Computed values

In dopant on the Hf site at the 180° (010) domain wall in orthorhombic Pca2_1 Hf0.5Zr0.5O2, Pbca-like wall with tetragonal mode reversed and polar layers in registry, layered cation order along c, q = -1, defect at (0, 0, 0) in the nonpolar parent cell, one defect per 53 Å² of wall by r2SCAN+rVV10 → minimum In bond length at the lowest-energy domain-wall site 2.09 Å, Bader partial charge of the indium atom at its most favorable site at the domain wall 2.03 e, min. In bond length (preferred domain) 2.09 Å, net Bader charge of In in the lower-energy domain 2.03 e